DFT results

KAuBiBr (P4/nmm) by optB86b-vdW => formation energy from the elements -0.65 eV atom⁻¹
Sr3Hg3Sb4 (P21/m) by r²SCAN => formation energy from the elements -0.71 eV atom⁻¹
Be5PtTe6 (P42/mmc) by r²SCAN => formation energy from the elements -0.43 eV atom⁻¹
LuMgF5 (P21/c) by r²SCAN => formation energy from the elements -4.08 eV atom⁻¹
lead metastannate (R-3) by r2SCAN+rVV10 => formation energy from the elements -1.66 eV atom⁻¹
BaSn3S4 (Pm) by r2SCAN+rVV10 => formation energy from the elements -0.99 eV atom⁻¹
Rb2YReN4 (Pc) by r²SCAN => formation energy from the elements -0.80 eV atom⁻¹
CdAu2SiS4 (I-42d) by r2SCANh => formation energy from the elements -0.47 eV atom⁻¹